Simulation summary

Q: What does r²SCAN give for SrPdP2 (Cmcm)?
A: The per-atom electron population of the occupied Pd(4d) states is 9.2, the occupied Pd 4d band center relative to the Fermi level is -3.95 eV, the per-atom electron population of the occupied P(3p) states is 3.9 and the occupied P 3p band center relative to the Fermi level is -3.56 eV.

Q: What does r²SCAN + SOC give for Zn₄Si₂O₉H₂ (Cm)?
A: The valence-band spin splitting Δv is 2 meV and the conduction-band spin splitting Δc is 0.00 meV.

Task: estimate the r²SCAN result for IrScCaO₆ (P3̄1c).
Answer: plasma frequency ωp 1.14 eV, root mean square (RMS) electron velocity on the Fermi surface 1.20 ×10⁵ m/s, resistivity–mean free path product (ρλ) 47.8 ×10⁻¹⁶ Ω m², smallest intraband plasma frequency 0.93 eV, largest principal value of ωp 1.48 eV and ρλ along the most favorable axis 29.2 ×10⁻¹⁶ Ω m²

Q: What does r²SCAN give for SnGa₅Mg₅ (P6̄m2)?
A: The ρλ along the worst axis is 23.2 ×10⁻¹⁶ Ω m².

Task: estimate the HSE result for PdAgCsCl₆ (P312).
Answer: calculated minimum direct band gap 1.78 eV and calculated band gap including spin-orbit coupling 1.70 eV

Task: estimate the r²SCAN result for Sn₄Ir₂La₃ (C2/m).
Answer: R(450 nm) 46 %, R(550 nm) 46 %, R(633 nm) 48 % and R(650 nm) 49 %

Task: estimate the r²SCAN result for Ba2Zn4GaSi3 (P-4m2).
Answer: modulus of the gallium nuclear quadrupole coupling e²Qq/h 42.9 MHz and highest zero-field quadrupole resonance frequency of the Ga nuclei 21.5 MHz

Q: What does r²SCAN+U give for Ni₂AgAsO₆ (R3)?
A: The elastic constant C11 is 296 GPa, the elastic constant C12 is 142 GPa, the elastic constant C13 is 122 GPa, the elastic constant C33 is 260 GPa, the elastic constant C44 is 72.1 GPa and the elastic constant C14 is 3.6 GPa.

Q: What does r²SCAN give for YRbCs₂F₆ (Fm3̄m)?
A: The average Bader volume per Cs atom is 39.0 Å3, the average Bader volume per Rb atom is 24.0 Å3, the average Bader volume per Y atom is 12.1 Å3 and the average Bader volume per F atom is 18.5 Å3.

Task: estimate the r²SCAN+rVV10 result for SnSrI₄ (C2/m).
Answer: E_form -1.2 eV per atom

Q: What does r²SCAN give for Au₂Ti₄CN (P3̄m1)?
A: The imaginary part of the dielectric constant due to interband transitions at 3 eV is 13 and the imaginary part of the dielectric constant due to interband transitions at 5 eV is 10.

Task: estimate the r²SCAN result for MnIr7 (Fm-3m).
Answer: E_form -0.1 eV per atom

Q: What does r²SCAN + SOC give for Na2YInO4 (P2/m)?
A: The valence-band spin splitting Δv is 0.00 meV, the valence-band spin-splitting constant is 0.00 eV Å, the conduction-band spin splitting Δc is 0.00 meV and the k-linear conduction-band spin-splitting coefficient is 0.00 eV Å.

Q: What does r²SCAN give for Ga₂Zn₂Mg (I4/mmm)?
A: The R(450 nm) is 65 %, the R(550 nm) is 63 %, the R(633 nm) is 65 % and the R(650 nm) is 64 %.

Task: estimate the r²SCAN shifted to the HSE06 gap result for RhLaTeO₆ (P3̄1c).
Answer: ordinary-ray index of refraction at a wavelength of 589 nm 2.14 and RI at 589 nm (along c) 2.01

Q: What does r²SCAN give for Sn₃PdMg (C2/m)?
A: The calculated electronic band gap is 0.0 eV.